{"formula": "B incorporated interstitially just under the mixed Ni–Si termination of NiSi(111)", "case": "axes b < a < c, 1.3 B atoms/nm², most stable site 2.15 to 4.3 Å deep", "xc": "rev-vdW-DF2", "B vibrational frequency (lowest of three modes, frozen lattice) [cm⁻¹]": 359, "B vibrational frequency (second highest of three modes, frozen lattice) [cm⁻¹]": 470, "highest of the three B normal-mode frequencies in a rigid host [cm⁻¹]": 513}
{"formula": "non-crystalline In–Ga–Zn oxide with [In]:[Ga]:[Zn] = 2:3:1", "case": "Ga atom (bonded to 4 O; to 5 O without the defect; 2.44 Å from the defect) at an O vacancy (charge +2; the missing O was bonded to 2 Ga and 1 Zn; nearest metals Zn at 1.6 Å, Ga at 2.4 Å, Ga at 2.7 Å, Zn at 3.5 Å and Ga at 3.5 Å)", "xc": "DFT-r2SCAN", "remark": "such values missed their lab check; a learned potential made the glass", "⁷¹Ga QCC (C_Q) [MHz]": 22.4, "electric-field-gradient (EFG) asymmetry η": 0.71}